Relaxed structures from a DFT study of the reaction Si2H6* → 2 SiH3* on Si-terminated CoSi2(111) precovered with 3.4 acac per nm²

They can include metastable forms and reference structures, such as a clean host or a free molecule. Learned potentials proposed many of the starting structures, and made any amorphous part.

A slab (C25Co48H35O10Si96), relaxed in rev-vdW-DF2 with the first 72 atoms held:
214
Lattice="13.1029 0 0 -6.5515 11.3475 0 0 0 30" pbc="T T F"
Si 4.368 0 6
Si 10.919 0 6
Si 1.092 1.891 6
Si 7.643 1.891 6
Si -2.184 3.783 6
Si 4.368 3.783 6
Si 1.092 5.674 6
Si 7.643 5.674 6
Si -2.184 7.565 6
Si 4.368 7.565 6
Si -5.46 9.456 6
Si 1.092 9.456 6
Co 2.184 0 6.772
Co 8.735 0 6.772
Co -1.092 1.891 6.772
Co 5.46 1.891 6.772
Co 2.184 3.783 6.772
Co 8.735 3.783 6.772
Co -1.092 5.674 6.772
Co 5.459 5.674 6.772
Co -4.368 7.565 6.772
Co 2.184 7.565 6.772
Co -1.092 9.456 6.772
Co 5.459 9.456 6.772
Si 0 0 7.544
Si 6.551 0 7.544
Si 3.276 1.891 7.544
Si 9.827 1.891 7.544
Si 0 3.783 7.544
Si 6.551 3.783 7.544
Si -3.276 5.674 7.544
Si 3.276 5.674 7.544
Si 0 7.565 7.544
Si 6.551 7.565 7.544
Si -3.276 9.456 7.544
Si 3.276 9.456 7.544
Si 2.184 0 9.088
Si 8.735 0 9.088
Si -1.092 1.891 9.088
Si 5.46 1.891 9.088
Si 2.184 3.783 9.088
Si 8.735 3.783 9.088
Si -1.092 5.674 9.088
Si 5.459 5.674 9.088
Si -4.368 7.565 9.088
Si 2.184 7.565 9.088
Si -1.092 9.456 9.088
Si 5.459 9.456 9.088
Co 0 0 9.861
Co 6.551 0 9.861
Co 3.276 1.891 9.861
Co 9.827 1.891 9.861
Co 0 3.783 9.861
Co 6.551 3.783 9.861
Co -3.276 5.674 9.861
Co 3.276 5.674 9.861
Co 0 7.565 9.861
Co 6.551 7.565 9.861
Co -3.276 9.456 9.861
Co 3.276 9.456 9.861
Si 4.368 0 10.633
Si 10.919 0 10.633
Si 1.092 1.891 10.633
Si 7.643 1.891 10.633
Si -2.184 3.783 10.633
Si 4.368 3.783 10.633
Si 1.092 5.674 10.633
Si 7.643 5.674 10.633
Si -2.184 7.565 10.633
Si 4.368 7.565 10.633
Si -5.46 9.456 10.633
Si 1.092 9.456 10.633
Si 3.282 1.862 12.183
Si 9.815 1.889 12.17
Si 0.019 3.766 12.171
Si 6.56 3.764 12.175
Si -3.273 5.693 12.182
Si 3.284 5.664 12.178
Si 0.006 7.581 12.191
Si 6.542 7.55 12.169
Si -3.279 9.456 12.178
Si 3.25 9.463 12.192
Si -0.002 11.338 12.188
Si 6.531 11.342 12.181
Co -2.175 3.792 12.907
Co 4.376 3.766 12.94
Co 1.099 5.667 12.933
Co 7.645 5.673 12.935
Co 4.362 7.567 12.929
Co 7.63 9.44 12.899
Co 10.88 0.011 12.966
Co 1.095 1.867 12.967
Co 7.654 1.863 12.986
Co -2.179 7.589 12.952
Co 1.081 9.468 12.997
Co -2.177 11.316 12.966
Si 8.738 3.782 13.641
Si 5.46 1.868 13.687
Si 12.004 1.9 13.651
Si 2.189 3.761 13.662
Si -1.081 5.691 13.665
Si 5.467 5.672 13.668
Si 2.185 7.565 13.69
Si 8.729 7.571 13.717
Si 5.444 9.472 13.677
Si -4.372 11.324 13.719
Si -1.088 9.461 13.799
Si 2.162 11.343 13.821
Si -2.173 3.843 15.177
Si 1.12 5.626 15.244
Si 4.403 7.579 15.235
Si 7.577 9.432 15.168
Si 10.871 0.068 15.282
Si 1.103 1.805 15.319
Si 7.661 1.883 15.343
Si 4.393 3.814 15.256
Si 7.649 5.721 15.262
Si -2.213 7.599 15.263
Si 1.058 9.48 15.324
Si -2.196 11.32 15.308
Co 5.436 1.929 15.942
Co 11.972 1.94 15.92
Co 2.213 3.721 15.931
Co 8.736 3.797 15.904
Co -1.082 5.675 15.945
Co 5.485 5.716 15.951
Co 2.198 7.547 15.981
Co 5.439 9.535 15.963
Co -4.362 11.205 16.026
Co -4.389 7.639 16.051
Co -1.078 9.441 16.15
Co 2.132 11.298 16.19
Si -3.287 5.712 16.566
Si 3.287 5.652 16.633
Si 0.064 7.482 16.592
Si 3.315 9.378 16.579
Si 0.029 0.006 16.742
Si 0.02 3.791 16.691
Si 6.592 3.84 16.713
Si 6.442 0.077 16.822
Si 3.222 1.786 16.761
Si 6.524 7.641 16.759
Si 10.015 2.307 16.982
Si -3.929 9.433 17.396
O 9.345 0.903 17.929
O -2.204 9.481 17.927
H 4.552 3.49 17.98
O 0.023 0.952 18.261
O 0.284 3.892 18.403
O 6.035 7.718 18.433
O 10.338 3.26 18.471
O 6.823 4.066 18.521
O 6.357 0.234 18.582
O 3.001 1.75 18.57
H -1.548 6.719 18.567
C 4.736 3.213 19.019
C -1.61 8.836 18.955
O -4.654 9.377 19.009
H 3.736 9.963 19.121
C 9.58 0.615 19.214
H -3.09 7.277 19.193
H 1.983 10.083 19.25
C -2.005 7.441 19.284
C 5.996 3.638 19.444
C -0.043 1.054 19.549
C 3.813 2.271 19.462
C 0.496 3.529 19.634
C 2.924 10.536 19.606
C 10.173 2.942 19.723
H 4.666 5.969 19.736
C 6.182 7.477 19.698
H 5.957 10.335 19.713
C -0.251 10.844 19.679
C -0.743 9.544 19.786
C 9.885 1.629 20.114
H 2.124 4.824 20.066
C 0.226 2.275 20.189
C -4.783 8.752 20.161
H 0.544 5.561 20.34
C 4.973 6.852 20.324
H -1.67 7.178 20.298
H 4.125 7.558 20.262
C 6.197 11.183 20.365
H -1.824 4.583 20.533
C 1.11 4.623 20.46
H 9.526 4.822 20.475
C 7.296 7.855 20.466
H 7.629 0.85 20.687
C 10.314 4.076 20.683
H -0.475 9.03 20.714
H 3.004 10.419 20.695
H 3.836 0.634 20.827
C 3.624 1.715 20.835
C 6.551 3.708 20.829
C 6.801 0.172 20.921
H 7.41 3.026 20.928
H -2.945 9.616 20.888
H 6.935 4.729 20.99
H -6.034 10.913 20.977
H 11.913 0.024 21.056
H 2.562 1.825 21.105
H 9.935 1.379 21.174
H 0.273 2.228 21.28
C -3.876 9.194 21.28
H 6.006 0.776 21.383
H 5.132 6.578 21.376
H 1.182 4.359 21.524
H 7.268 7.53 21.509
H 4.243 2.211 21.59
H 5.808 3.481 21.6
H 10.232 3.742 21.727
H 0.572 10.78 21.668
H -4.371 9.98 21.881
H -3.641 8.364 21.961
